DFT results

## a-HfO2 with an OH site density of 6.7 sites/nm², full inhibitor layer of 1-octanethiol (bound by OctSH + OH* → C8H17S* + H2O), 4.2 molecules per nm² in a 1.19 nm² surface cell
r2SCAN+rVV10 results
remark: this method missed its lab check on layers' densities and losses; one patch of a glass that a learned potential made; the full layer is unfavourable at 200 °C and 100 Pa
mean reaction energy per molecule: -0.18 eV

## clean TiN(100) surface, reaction MoO2Cl2 → MoO2Cl* + Cl* at a full inhibitor layer of benzaldehyde (bound by benzaldehyde → benzaldehyde*; 2.2 per nm²), 1.78 nm² supercell, gas pressure 10 Pa
transition-state theory on rev-vdW-DF2//r2SCAN+rVV10 results
remark: not checked against measurements; from a constrained structure, not a true saddle; its electronic state is in doubt; other bonds change too; the inhibitors move aside, over an unknown barrier; with estimated vibrations
log10 of the site-normalized net reaction rate in s⁻¹ at 250 °C, with competing channels neglected: 4.2
log10 of the site-normalized net reaction rate in s⁻¹ at 400 °C, with competing channels neglected: 4.2
log10 of the site-normalized net reaction rate in s⁻¹ at 550 °C, with competing channels neglected: 4.1

## bare C54 TiSi2(001) surface, reaction [C2H5O]* + MoO2Cl2 → Cl* + [C2H5O]MoO2Cl at a full inhibitor layer of ethanol (bound by EtOH → C2H5O* + H*; 5.1 per nm²), 1.57 nm² supercell, gas pressure 10 Pa
transition-state theory on rev-vdW-DF2//r2SCAN+rVV10 results
remark: not checked against measurements; from a constrained structure, not a true saddle; other bonds change too; the slab has a lower form; the top may be a constrained point on the way into the layer; with estimated vibrations
log10 of the site-normalized net reaction rate in s⁻¹ at 250 °C, with competing channels neglected: -3.5
log10 of the site-normalized net reaction rate in s⁻¹ at 400 °C, with competing channels neglected: -3.2
log10 of the site-normalized net reaction rate in s⁻¹ at 550 °C, with competing channels neglected: -3.0

## bare Co(0001), dicarbonyl(cyclopentadienyl)cobalt adsorbed on a full inhibitor layer of (dimethylamino)trimethylsilane (bound by SiMe3(NMe2) → SiC5H14N* + ½ H2; 2.0 per nm²), less one molecule per cell,, 1.47 nm² cell
transition-state theory on optB88-vdW//r2SCAN+rVV10 results
remark: not checked against measurements; with estimated vibrations
Arrhenius activation energy of molecular desorption at 250 °C: 2.74 eV
log10 of the molecular desorption rate constant in s⁻¹ at 150 °C: -14.0
log10 of the molecular desorption rate constant in s⁻¹ at 250 °C: -7.7
log10 of the molecular desorption rate constant in s⁻¹ at 350 °C: -3.5

## clean NiAl(110) surface, reaction [C4H9S]* + Hf(NMe2)4 → NMe2* + [C4H9S]Hf(NMe2)3 (Hf(NMe2)4 = tetrakis(dimethylamido)hafnium) at a full inhibitor layer of butanethiol (bound by BuSH → C4H9S* + ½ H2; 6.5 per nm²), 0.92 nm² supercell, gas pressure 10 Pa
transition-state theory on r2SCAN+rVV10 results
remark: not checked against measurements; a surface atom is drawn up, over an unknown barrier; the separated products may be too high; with estimated vibrations
Arrhenius desorption energy E_des of the gaseous product, T = 250 °C: 1.28 eV
log10 of the pre-exponential of the product desorption step in s⁻¹ at 250 °C: 23.0
250 °C desorption rate constant of the gaseous product, as log10(k/s⁻¹): 10.6

## Co native oxide surface model: wurtzite CoO(0001), 5.7 OH/nm², all bridging, reaction [C6H5N]H* + MoO2Cl2 → [C6H5N]MoOCl2(OH)* at a full inhibitor layer of aniline (bound by aniline + OH* → C6H6N* + H2O; 3.6 per nm²), 1.40 nm² supercell, gas pressure 10 Pa
transition-state theory on HSE06-D3(BJ)//r2SCAN+rVV10 results
remark: not checked against measurements; an unconfirmed saddle; its electronic state is in doubt; with estimated vibrations
log10 k_fwd (k_fwd in s⁻¹, adsorbed reactant) at 400 °C: -4.8

## a-SiO2 with an OH site density of 4.1 sites/nm², reaction Mo(MeCp)(CO)2(NO) → Mo(MeCp)(CO)(NO)* + CO (Mo(MeCp)(CO)2(NO) = dicarbonyl(methylcyclopentadienyl)(nitrosyl)molybdenum) at a full inhibitor layer of acetic acid (bound by AcOH + OH* → C2H3O2* + H2O; 3.4 per nm²), less one molecule per cell,, 1.45 nm² supercell, gas pressure 10 Pa
transition-state theory on ωB97M-V//r2SCAN+rVV10 results
remark: not checked against measurements; an unconfirmed saddle; one patch of a glass that a learned potential made; the slab has a lower form; with estimated vibrations
log10 of the site-normalized net reaction rate in s⁻¹ at 150 °C, with competing channels neglected: -12.9
log10 of the site-normalized net reaction rate in s⁻¹ at 250 °C, with competing channels neglected: -10.8
log10 of the site-normalized net reaction rate in s⁻¹ at 350 °C, with competing channels neglected: -9.4

## clean rhodium (111) surface, reaction [C6H5N]H* + Ru(EtCp)2 → [C6H5N]Ru(EtCp)* + EtCpH (Ru(EtCp)2 = bis(ethylcyclopentadienyl)ruthenium) at a full inhibitor layer of aniline (bound by aniline → C6H6N* + ½ H2; 3.0 per nm²), less one molecule per cell,, cell footprint 0.99 nm²
r2SCAN+rVV10 results
remark: an unconfirmed saddle; r2SCAN+rVV10's magnetism here may be an artefact
q_Bader of the reacting N atom at the transition state: -1.21 e
q_Bader of the reacting H atom at the transition state: 0.23 e
q_Bader of the reacting Ru atom at the transition state: 0.85 e
q_Bader of the reacting C atom at the transition state: -0.09 e

## (0001)-oriented 4H-SiC whose topmost Si atoms each carry one chemisorbed H, reaction Si-H* + MoF6 → Si-F* + MoHF5, cell footprint 0.98 nm²
rev-vdW-DF2//r2SCAN+rVV10 results
remark: r2SCAN+rVV10 missed its lab check on barriers; on the hexagonally stacked one of this polytype's two terraces
energy of the transition state with respect to the separated reactants: 1.17 eV

## bare W(110), (tert-butylimido)tris(dimethylamido)tantalum adsorbed on a full inhibitor layer of aniline (bound by aniline → C6H6N* + ½ H2; 2.7 per nm²), less one molecule per cell,, 1.48 nm² cell
transition-state theory on rev-vdW-DF2//r2SCAN+rVV10 results
remark: not checked against measurements; its electronic state is in doubt; with estimated vibrations
Arrhenius activation energy of molecular desorption at 250 °C: 0.90 eV
log10 of the molecular desorption rate constant in s⁻¹ at 150 °C: 9.0
log10 of the molecular desorption rate constant in s⁻¹ at 250 °C: 11.1
log10 of the molecular desorption rate constant in s⁻¹ at 350 °C: 12.5

## bare Cu(111), reaction Ru(tmm)(CO)3 → Ru(tmm)(CO)2* + CO* (Ru(tmm)(CO)3 = tricarbonyl(trimethylenemethane)ruthenium) at a full inhibitor layer of aniline (bound by aniline → C6H6N* + ½ H2; 5.4 per nm²), 1.48 nm² cell, gas at 10 Pa
transition-state theory on rev-vdW-DF2//r2SCAN+rVV10 results
remark: not checked against measurements; a higher saddle may lie on the way; a surface atom is drawn up, over an unknown barrier; an unconfirmed saddle; with estimated vibrations
log10 k_fwd (k_fwd in s⁻¹, adsorbed reactant) at 250 °C: -8.2
base-10 logarithm of the reverse rate coefficient in s⁻¹ at 250 °C: 9.9
log10 of the forward rate per site in s⁻¹ at 250 °C, ignoring the reverse reaction: -19.8

## amorphous MoO3 with an OH density of 4.1 nm⁻², as a model of native Mo oxide, reaction O-[C4H12NSi]* + MoCl5 → O-MoCl4* + [C4H12NSi]Cl at a full inhibitor layer of bis(dimethylamino)dimethylsilane (bound by SiMe2(NMe2)2 + H* → SiC4H12N* + C2H7N; 2.0 per nm²), cell footprint 1.46 nm²
HSE06-D3(BJ)//r2SCAN+rVV10 results
remark: not checked against measurements; one patch of a glass that a learned potential made
energy of the transition state with respect to the separated reactants: -0.08 eV
reaction energy with the products still adsorbed, referenced to the separated reactants: -0.60 eV
reaction energy between isolated reactants and isolated products: -0.37 eV